Computed values

[MGGAC] NiPt2W (I4/mmm), (100) slab, 5.7 Å thick film: density of states within about 0.2 eV of the Fermi energy = 1.103 states/eV per atom
[LDA] NaAlSi (P4/nmm): density of states within about 0.2 eV of the Fermi energy = 0.145 states/eV per atom